Calculated properties

## vulcanite CuTe, +1.5% biaxial strain in the (001) plane
HSE06+D3(BJ) results
E_strained − E_unstrained: 3.504 meV per atom
mean in-plane stress σ_∥ (positive = tensile): 1.729 GPa

## ZnSiN2 (space group I-42d, no. 122), +3% biaxial strain in the (110) plane, other dimensions held
PBEsol results
E_strained − E_unstrained: 27.57 meV per atom
mean in-plane stress σ_∥ (positive = tensile): 13.52 GPa

## SrMgS2O8 (space group R-3), -1.5% biaxial strain in the (0001) plane
r2SCAN results
E_strained − E_unstrained: 2.352 meV per atom
mean in-plane stress σ_∥ (positive = tensile): -2.180 GPa

## rutile SnO2 (space group P4_2/mnm, no. 136), +2.4% biaxial strain in the (110) plane
r2SCAN results
E_strained − E_unstrained: 22.18 meV per atom
mean in-plane stress σ_∥ (positive = tensile): 11.63 GPa

## SrCu2O2 (space group I4_1/amd, no. 141), -0.8% uniaxial strain along [110]
r2SCAN results
E_strained − E_unstrained: 0.175 meV per atom
stress along the uniaxial loading direction (positive for tension): -0.483 GPa

## Hf3Ge3N8 (space group R-3m), -3% biaxial strain in the (11-20) plane
PBEsol results
E_strained − E_unstrained: 24.04 meV per atom
mean in-plane stress σ_∥ (positive = tensile): -10.69 GPa

## ScAlN2 (space group R3m, no. 160), +2% biaxial strain in the (0001) plane
PBEsol results
E_strained − E_unstrained: 9.446 meV per atom
mean in-plane stress σ_∥ (positive = tensile): 6.088 GPa

## GeSi10C (space group P3m1, no. 156), -0.75% biaxial strain in the (11-20) plane
r2SCAN results
E_strained − E_unstrained: 1.336 meV per atom
mean in-plane stress σ_∥ (positive = tensile): -1.638 GPa

## RbLiGa2S4 (space group I-4), +3% biaxial strain in the (100) plane
PBEsol results
E_strained − E_unstrained: 6.495 meV per atom
mean in-plane stress σ_∥ (positive = tensile): 1.436 GPa

## ZrTiO4 (space group C2), -3% biaxial strain in the (001) plane
MS-PBEl results
E_strained − E_unstrained: 17.08 meV per atom
mean in-plane stress σ_∥ (positive = tensile): -7.387 GPa

## MgZn2O3 (space group I-4m2), -2.25% biaxial strain in the (110) plane
rigid-ion Morse (force field) results
E_strained − E_unstrained: 3.136 meV per atom
mean in-plane stress σ_∥ (positive = tensile): -1.993 GPa

## YSc3O8 (space group Cm, no. 8), -1.6% biaxial strain in the (010) plane
PBEsol results
E_strained − E_unstrained: 4.338 meV per atom
mean in-plane stress σ_∥ (positive = tensile): -3.883 GPa

## B7NP6 (space group I-4m2, no. 119), -1.2% uniaxial strain along [001]
PBEsol results
E_strained − E_unstrained: 1.647 meV per atom
stress along the uniaxial loading direction (positive for tension): -3.977 GPa

## Sc2InAlN4 (space group C2/m, no. 12), -1.6% uniaxial strain along [100]
PBEsol results
E_strained − E_unstrained: 3.267 meV per atom
stress along the uniaxial loading direction (positive for tension): -5.849 GPa

## LaScIn2O6 (space group R-3, no. 148), +1.6% uniaxial strain along [11-20], other dimensions held
r2SCAN results
E_strained − E_unstrained: 2.851 meV per atom
stress along the uniaxial loading direction (positive for tension): 3.729 GPa

## InAlS3 (space group R3m, no. 160), +2.25% biaxial strain in the (0001) plane, other dimensions held
LDA results
E_strained − E_unstrained: 9.860 meV per atom
mean in-plane stress σ_∥ (positive = tensile): 3.298 GPa